First-principles data

## Pt (Fm-3m), solute Co on the (111) surface, unreconstructed, with the B step (close-packed, with a triangular microfacet), on the vicinal (332) surface with terraces 12.8 Å wide, one Co per 8.3 Å of step, with Co attached to the step as an adatom
RPBE on rescaled PBEsol geometries results
atomic magnetic moment of cobalt: 2.2 μB

## Mo3Si (Pm-3n), Co on Si's site
PBEsol on r²SCAN geometries results
atomic magnetic moment of cobalt: 0 μB

## copper (Fm-3m, #225), Co_Cu-O_i pair, separated by 4.04 Å, 1 host atom adjacent to both, 6 Cu around O, 108-site supercell
r2SCAN results
remark: a lower filling of the d orbitals may be missing
atomic magnetic moment of cobalt: 1.87 μB
atomic magnetic moment of oxygen: 0.00 μB